tetragonal TiCo2Ge (space group #123) by PET-OMat-S (machine-learned potential) -> energy relative to the Fm-3m order 172.1 meV/atom
tetragonal ordered Ni3Si0.5Ge0.5 (space group #123), P4/mmm-ordered, unlike-pair fraction 33% by RPA@r2SCAN -> energy relative to the Fm-3m order -14.87 meV/atom
tetragonal barium magnesium tungstate (Ba2MgWO6) (space group #123), P4/mmm-ordered, unlike-pair fraction 67% by r2SCAN -> energy relative to the Fm-3m order 100.8 meV/atom
tetragonal cesium sodium scandium chloride (Cs2NaScCl6) (space group #123), P4/mmm-ordered, unlike-pair fraction 67% by PBEsol -> energy relative to the Fm-3m order 35.59 meV/atom
cubic VRu2Ga (space group #221) by vdW-DF-cx (remark: doubtful: it includes the strain energy of another functional's geometry) -> energy relative to the Fm-3m order 35.25 meV/atom
cubic VCo2Ga (space group #221) by PBEsol (remark: doubtful) -> energy relative to the Fm-3m order 55.09 meV/atom
tetragonal magnesium hexafluorostannate (MgSnF6) (space group #123), P4/mmm-ordered, unlike-pair fraction 67% by HSE06 (remark: doubtful: it includes the strain energy of another functional's geometry) -> energy relative to the Fm-3m order 82.73 meV/atom
tetragonal Sr2HfNiO6 (space group #123), P4/mmm-ordered, unlike-pair fraction 67% by LDA (remark: doubtful: it includes the strain energy of another functional's geometry) -> energy relative to the Fm-3m order 43.31 meV/atom
tetragonal HfNbF6 (space group #123), P4/mmm-ordered, unlike-pair fraction 33% by MACE-MPA-0 (machine-learned potential) -> energy relative to the Fm-3m order 29.34 meV/atom
tetragonal strontium aluminum niobate (Sr2AlNbO6) (space group #123), P4/mmm-ordered, unlike-pair fraction 67% by r2SCAN -> energy relative to the Fm-3m order 47.00 meV/atom
HgSnBi2 (space group P4/mmm) by r2SCAN (remark: doubtful) -> energy relative to the Fm-3m order -31.19 meV/atom
tetragonal Pb2HfNbO6 (space group #123), P4/mmm-ordered, unlike-pair fraction 67% by CHGNet 0.3.0 (machine-learned potential) -> energy relative to the Fm-3m order 1.660 meV/atom